Computed values

Compound & Space group & System & measured & Theory & Remark & m_e* [m0] \\
\hline
ordered Ge0.5Si0.5O2 & Cmmm & +1.6% [100] uniaxial strain & - & PBE+D3 & - & 0.31 \\
trirutile-type magnesium tantalate & - & uniaxial [001] strain of +3.6%, laterally clamped & - & GGA-PBEsol & doubtful: the k-points may have missed a band edge, or a crossing of bands & 1.25 \\
ordered BaZr0.5Ti0.5O3 & Amm2 & (001) biaxial strain, ε = -3% & - & rev-vdW-DF2 & - & 0.61 \\
Mg2TiSiO6 & Cm & using the Mg2SiGeO6 cell parameters & - & mBJ & doubtful & 2.03 \\
boron nitride & P-6m2 & +3% (0001) biaxial strain, out-of-plane dimension fixed & - & GFN1-xTB (tight binding) & doubtful & 1.60 \\
CsBa2AsBr2 & P-6m2 & - & - & GGA-PBE & - & 0.30 \\
BiAlO3 & R3m & -1% biaxial strain in the (0001) plane & - & GGA-PBE & - & 0.31 \\
Li2V4O11 & C2/m & - & - & GGA-PBE & doubtful & 1.40 \\
ordered W0.5Mo0.5Se0.75Te1.25 & P3m1 & +2% [0001] uniaxial strain & - & optB88-vdW & - & 0.47 \\
SnPtS4 & P-3m1 & - & - & GGA-PBE & - & 0.41 \\
Ga4AlBN6 & P3m1 & - & - & GGA-PBEsol & - & 0.26 \\
ordered Mg0.5Cd0.5ZnSiO4 & C2 & (010) biaxial strain, ε = -1% & - & r2SCAN meta-GGA & - & 0.37 \\
ordered In0.75Ga0.125Al0.125N & P3m1 & - & - & PBE+D4 & - & 0.05 \\
tetragonal potassium hexachlorostannate & - & -3% [001] uniaxial strain & - & r2SCAN meta-GGA & - & 0.58 \\
ordered W0.25Mo0.75S2 & Imm2 & - & - & DFT-LDA & doubtful & 0.62 \\
YSc2InN4 & P2/m & uniaxial [001] strain of +1%, laterally clamped & - & r2SCAN meta-GGA & - & 0.33 \\
Sr3ReH7 & P63/mmc & +3% [0001] uniaxial strain & - & GLLB-SC & - & 0.97 \\
GeBi2Sb2S7 & P3m1 & - & - & r2SCAN meta-GGA & - & 0.23 \\
Ge3Se2S4 & P-1 & - & - & PBE+D3(BJ) & doubtful: the gap is so narrow that the bands may be inverted & 0.28 \\
zirconium tetrachloride & P2/c & -1% [100] uniaxial strain & - & r2SCAN+rVV10 & doubtful & 3.24 \\
Zr2HfGeO8 & Cm & using the Zr2TiGeO8 cell parameters & - & GGA-PBEsol & - & 0.96 \\
W2SSe3 & P3m1 & -0.5% uniaxial strain along [1-100] & - & PBE+D3(BJ) & doubtful & 0.46 \\
ordered Cd0.2Hg0.4Zn0.4S & Imm2 & +1.5% (010) biaxial strain, out-of-plane dimension fixed & - & GGA-PBE & - & 0.07 \\
Mg3Cd3SeTe5 & P3m1 & (10-10) biaxial strain, ε = +1.2% & - & GGA-PBEsol & - & 0.12 \\
zinc metasilicate & Ibam & - & - & DFT-LDA & - & 0.45 \\
Cd6HgSeTe6 & Cm & - & - & MS2 & - & 0.06 \\
ordered CsGeCl1.5Br1.5 & Cm & (001) biaxial strain, ε = +1.2% & - & DFT-LDA & - & 0.11 \\
PbCdS2 & R-3m & using the PbCdSe2 cell parameters & - & GGA-PBEsol & doubtful & 0.24 \\
Lu2Si3N4O3 & P-421m & - & - & GGA-PBE & - & 0.47 \\
ordered W0.5Mo0.5S2 & - & two-dimensional crystal, ΔL/L_0 = +2% along the in-plane direction orthogonal to a shortest lattice vector, other dimensions clamped & - & GGA-PBEsol & - & 0.37 \\
anatase (titanium dioxide) & - & (100) biaxial strain, ε = -1% & unstrained TiO2 (anatase, I41/amd): electron mass = 1 m_e (single crystal) & GGA-PBEsol & - & 0.55 \\
ordered In0.5Ga0.5N & Cm & +1% [010] uniaxial strain & - & GGA-PBE & - & 0.05 \\